Computed values

adsorbed CHC(CH)O on Ru(10-15) by rev-vdW-DF2 (remark: this method missed its lab check) => formation energy (gas-phase references: CH4, H2O, H2) 2.72 eV
MoF adsorbed on Mo(321) by r²SCAN+rVV10//rev-vdW-DF2 (remark: the same calculation in rev-vdW-DF2 missed its lab check) => formation energy relative to Mo(s), HF(g) and H2(g) -1.25 eV
self-trapped holes (a peroxide at charge +2) in amorphous InGaZnO4 (cooled at 3 K/ps), on atoms within a few Å of an O site at the top of the valence band, originally bonded to Ga at 1.86 Å, Zn at 2.01 Å, Ga at 2.08 Å, Zn at 2.16 Å, Fermi level at the conduction band minimum, against the perfect film by DFT (r2SCAN) (remark: a learned potential made the glass; not checked against measurements, and a related check on crystals missed; one site in one model; includes a lasting rearrangement of the glass; the holes would rather be in the valence band) => formation energy of the defect in the +2 charge state 3.02 eV